DFT results

Compound & Symmetry & Case & Method & Remark & Result \\
\hline
BaMg2O3 & Immm & +0.8% biaxial strain in the (100) plane & optB88-vdW & - & theoretical band gap 3.27 eV \\
OSeSi & I212121 & - & rSCAN & doubtful: it includes the strain energy of another functional's geometry & energy relative to the composition-weighted average of SiO2 and SiSe2 in their I-42d forms 147.7 meV per atom \\
AlAsO6Sr2 & Fm-3m & - & vdW-DF-cx & - & atomic volume 10.8 Å³ per atom \\
lutetium titanium niobium germanide (Lu2TiNbGe2) & P-4m2 & - & PET-OMat-S (machine-learned potential) & - & enthalpy of formation -0.68 eV/atom \\
CO3Sr & Imm2 & - & rSCAN & - & theoretical band gap 4.98 eV \\
strontium aluminum oxide (Sr3Al2O6) & I4/mmm & biaxial ε_∥ = -0.8%, (001) plane & PBEsol & - & wavenumber of the lowest-lying optical phonon at the Brillouin zone centre (negative if imaginary) 100.1 cm^-1; isotropic average of the lattice thermal conductivity tensor at room temperature 8.687 W/m·K; phonon thermal conductivity κ_ph in the plane normal to c at room temperature 9.956 W/m·K; c-axis lattice thermal conductivity at room temperature 6.149 W/m·K; isotropic average of the lattice thermal conductivity tensor at room temperature in the absence of isotopic disorder 8.716 W/m·K \\
As3Ga2In2N & Cm & - & r2SCAN & - & atomic volume 21.9 Å³ per atom \\
beryllium zinc boride (BeZnB) & F-43m & - & HSE06 & - & enthalpy of formation 0.34 eV/atom \\